formula  system  theory  remark  shortest distance from the molecule's Mo to an inhibitor's N [Å]  shortest distance from the molecule's O to the surface's Mo [Å]  height of the precursor's Mo above the undisturbed layer's top heavy atom [Å]  net Bader charge of the adsorbed molecule [e]
bare Mo(110)  MoO2Br2 adsorbed on a full inhibitor layer of aniline (bound by aniline → C6H6N* + ½ H2; 2.6 per nm²), 1.54 nm² cell  r2SCAN+rVV10  the adsorbed precursor has a lower state, perhaps behind a barrier; the inhibitors move aside, over an unknown barrier  2.16  1.90  1.4  -0.78